Simulation summary

When C22H42Cl4N4Pd (C2/m) is calculated with r2SCAN+rVV10, the Vzz(Cl) is 18.6 ×10²¹ V/m², the (Vxx − Vyy)/Vzz at the Cl site is 0.16, the Cl quadrupolar coupling constant CQ (absolute value) is 36.7 MHz and the highest Cl NQR frequency is 18.4 MHz. When strontium gadolinium antimonide (Sr3GdSb3) (Cc) is calculated with r2SCAN+rVV10, the Vzz(Gd) is -3.62 ×10²¹ V/m², the (Vxx − Vyy)/Vzz at the Gd site is 0.42, the Gd quadrupolar coupling constant CQ (absolute value) is 111 MHz and the highest Gd NQR frequency is 57.2 MHz. We ran DFT (r2SCAN) on the Ca-Y-Ag compound CaYAg2 (P4/mmm) and found that its Vzz(Ca) is 0.92 ×10²¹ V/m², its (Vxx − Vyy)/Vzz at the Ca site is 0.00, its Ca quadrupolar coupling constant CQ (absolute value) is 0.911 MHz, its highest Ca NQR frequency is 0.195 MHz, its Vzz(Y) is -1.55 ×10²¹ V/m² and its (Vxx − Vyy)/Vzz at the Y site is 0.00. When FrBaAsSe4 (P21/m) is calculated with r2SCAN+rVV10, the Vzz(Fr) is -15.7 ×10²¹ V/m², the (Vxx − Vyy)/Vzz at the Fr site is 0.56, the Vzz(Ba) is -6.85 ×10²¹ V/m², the (Vxx − Vyy)/Vzz at the Ba site is 0.28, the Ba quadrupolar coupling constant CQ (absolute value) is 39.1 MHz and the highest Ba NQR frequency is 19.8 MHz. We ran r2SCAN+rVV10 on LaAu3(CN)6·3H2O (P6_3/mcm) and found that its Vzz(O) is -14.7 ×10²¹ V/m², its (Vxx − Vyy)/Vzz at the O site is 0.70, its O quadrupolar coupling constant CQ (absolute value) is 9.10 MHz, its highest O NQR frequency is 2.53 MHz, its Vzz(N) is -6.78 ×10²¹ V/m² and its (Vxx − Vyy)/Vzz at the N site is 0.08. We ran r2SCAN+rVV10 on C9H14Cl2OTi (P21) and found that its Vzz(Ti) is -4.29 ×10²¹ V/m², its (Vxx − Vyy)/Vzz at the Ti site is 0.78, its Ti quadrupolar coupling constant CQ (absolute value) is 25.6 MHz, its highest Ti NQR frequency is 5.13 MHz, its Vzz(O) is -17.7 ×10²¹ V/m² and its (Vxx − Vyy)/Vzz at the O site is 0.78. We ran r2SCAN+rVV10 on cesium rubidium phosphide (Cs2RbP2) (C2/c) and found that its Vzz(Cs) is -7.35 ×10²¹ V/m², its (Vxx − Vyy)/Vzz at the Cs site is 0.89, its Cs quadrupolar coupling constant CQ (absolute value) is 0.610 MHz, its highest Cs NQR frequency is 0.119 MHz, its Vzz(Rb) is -5.18 ×10²¹ V/m² and its (Vxx − Vyy)/Vzz at the Rb site is 0.60. When barium indium tantalum oxide (BaInTaO5) (C2/c) is calculated with DFT (r2SCAN), the Vzz(Ba) is 18.1 ×10²¹ V/m², the (Vxx − Vyy)/Vzz at the Ba site is 0.40, the Ba quadrupolar coupling constant CQ (absolute value) is 103 MHz, the highest Ba NQR frequency is 53.1 MHz, the Vzz(In) is 3.92 ×10²¹ V/m² and the (Vxx − Vyy)/Vzz at the In site is 0.51. When C24H30B2N2O2 (P-1) is calculated with r2SCAN+rVV10, the Vzz(B) is -2.10 ×10²¹ V/m², the (Vxx − Vyy)/Vzz at the B site is 0.83, the B quadrupolar coupling constant CQ (absolute value) is 2.06 MHz, the highest B NQR frequency is 1.14 MHz, the Vzz(O) is 14.9 ×10²¹ V/m² and the (Vxx − Vyy)/Vzz at the O site is 0.48. When CsYbP2O7 (P2_1/c) is calculated with DFT (r2SCAN), the Vzz(Cs) is -6.72 ×10²¹ V/m², the (Vxx − Vyy)/Vzz at the Cs site is 0.53, the Cs quadrupolar coupling constant CQ (absolute value) is 0.558 MHz and the highest Cs NQR frequency is 0.116 MHz. We ran DFT (r2SCAN) on cesium gadolinium beryllium fluoride (CsGdBeF6) (P2_1/m) and found that its Vzz(Cs) is 2.12 ×10²¹ V/m², its (Vxx − Vyy)/Vzz at the Cs site is 0.13, its Cs quadrupolar coupling constant CQ (absolute value) is 0.176 MHz, its highest Cs NQR frequency is 0.038 MHz, its Vzz(Gd) is 7.45 ×10²¹ V/m² and its (Vxx − Vyy)/Vzz at the Gd site is 0.84. We ran DFT (r2SCAN) on calcium cobalt ruthenium silicide (CaCoRuSi2) (I-4m2) and found that its Vzz(Ca) is -2.68 ×10²¹ V/m², its (Vxx − Vyy)/Vzz at the Ca site is 0.00, its Ca quadrupolar coupling constant CQ (absolute value) is 2.65 MHz, its highest Ca NQR frequency is 0.567 MHz, its Vzz(Co) is -0.31 ×10²¹ V/m² and its (Vxx − Vyy)/Vzz at the Co site is 0.00.